Calculated properties

compound; functional; remark; result
amorphous C46H32Si22 at 2.333 g/cm³; r2SCAN+rVV10; a learned potential made the glass; "harmonic vibrational heat capacity per unit mass at 500 K 1.29 J/(g K); harmonic vibrational heat capacity per unit mass at 600 K 1.43 J/(g K)"
amorphous Ti67Zr20Ta13 oxide; r2SCAN+rVV10; a learned potential made the glass; "harmonic vibrational heat capacity per unit mass at 100 K 0.191 J/(g K); harmonic vibrational heat capacity per unit mass at 150 K 0.307 J/(g K); harmonic vibrational heat capacity per unit mass at 200 K 0.400 J/(g K); harmonic vibrational heat capacity per unit mass at 250 K 0.470 J/(g K); harmonic vibrational heat capacity per unit mass at 300 K 0.522 J/(g K); harmonic vibrational heat capacity per unit mass at 400 K 0.589 J/(g K)"
amorphous Si0.82Al0.1Ba0.08O0.431N0.959; r2SCAN+rVV10; a learned potential made the glass; "harmonic vibrational heat capacity per unit mass at 500 K 0.822 J/(g K); harmonic vibrational heat capacity per unit mass at 600 K 0.878 J/(g K)"
amorphous Ti59Ta33Ni8; DFT (r2SCAN); "a learned potential made the glass; some cells are partly ordered"; "harmonic vibrational heat capacity per unit mass at 100 K 0.173 J/(g K); harmonic vibrational heat capacity per unit mass at 150 K 0.216 J/(g K); harmonic vibrational heat capacity per unit mass at 200 K 0.237 J/(g K); harmonic vibrational heat capacity per unit mass at 250 K 0.248 J/(g K); harmonic vibrational heat capacity per unit mass at 300 K 0.254 J/(g K); harmonic vibrational heat capacity per unit mass at 400 K 0.260 J/(g K)"
amorphous Al70Nb24La6 oxide; r2SCAN+rVV10; a learned potential made the glass; "harmonic vibrational heat capacity per unit mass at 100 K 0.202 J/(g K); harmonic vibrational heat capacity per unit mass at 150 K 0.332 J/(g K); harmonic vibrational heat capacity per unit mass at 200 K 0.442 J/(g K); harmonic vibrational heat capacity per unit mass at 250 K 0.531 J/(g K); harmonic vibrational heat capacity per unit mass at 300 K 0.600 J/(g K); harmonic vibrational heat capacity per unit mass at 400 K 0.694 J/(g K)"
an amorphous solid of 22.8% PbO, 5.8% Bi2O3, 13.0% Al2O3, 58.5% SiO2 by moles; r2SCAN+rVV10; a learned potential made the glass; "harmonic vibrational heat capacity per unit mass at 500 K 0.519 J/(g K); harmonic vibrational heat capacity per unit mass at 600 K 0.546 J/(g K)"
amorphous 44.4TiO2-38.6GeO2-17Ta2O5 (mol%); r2SCAN+rVV10; a learned potential made the glass; "harmonic vibrational heat capacity per unit mass at 500 K 0.527 J/(g K); harmonic vibrational heat capacity per unit mass at 600 K 0.548 J/(g K)"
amorphous Fe86B14; DFT (r2SCAN); a learned potential made the glass; "harmonic vibrational heat capacity per unit mass at 500 K 0.479 J/(g K); harmonic vibrational heat capacity per unit mass at 600 K 0.486 J/(g K)"